Task: estimate the PBEsol result for trigonal VMoC in P3m1.
Answer: average volume per atom 11.4 A^3/atom